Compound  Symmetry  System  Functional  Remark  Result
Au5CoInSn  No. 6  -  GGA-PBEsol  -  density of states N(E) averaged over approximately EF ± 0.4 eV 0.606 states/eV per atom; spin polarization ratio near the Fermi energy -41.93 %; highest spin magnetic moment among all atomic sites 1.417 Bohr magnetons
Mn13Si3  No. 221  neutral vacant Mn site (site 1 of 4), 32-atom host supercell  r²SCAN  doubtful  density of states N(E) averaged over approximately EF ± 0.4 eV 0.720 states/eV per atom; spin polarization ratio near the Fermi energy 28.68 %; cell spin magnetic moment 9.999 Bohr magnetons; highest spin magnetic moment among all atomic sites 3.092 Bohr magnetons
N4TiZr3  No. 65  -  LDA  -  density of states N(E) averaged over approximately EF ± 0.4 eV 0.371 states/eV per atom
HfFePtAl  F-43m  In substituting for Al, 1 in 8  AM05  -  density of states N(E) averaged over approximately EF ± 0.4 eV 0.602 states/eV per atom; spin polarization ratio near the Fermi energy 21.58 %; cell spin magnetic moment 7.96 Bohr magnetons; highest spin magnetic moment among all atomic sites 1.168 Bohr magnetons